First-principles data

Sn₂Nb₂O₇ (C2/m, No. 12), Ga atom occupying a Sn lattice site (Ga_Sn), with 12.5% gallium by GGA-PBEsol (remark: doubtful: it relaxed to a cell whose proportions differ from the given one's by over 8%) → net spin moment of the cell 1 μB, largest spin moment on one atom 0.176 μB
MnGaGe (P4/nmm, No. 129), Al atom occupying a Ge lattice site (Al_Ge), on 1 of 8 sublattice sites by r²SCAN (remark: doubtful: the cells may be in different spin or electronic states, so their differences needn't come from the stated change) → density of states within about 0.4 eV of the Fermi level 0.427 states/eV per atom, spin polarisation near the Fermi level 13.26 %, net spin moment of the cell 19.02 μB, largest spin moment on one atom 2.704 μB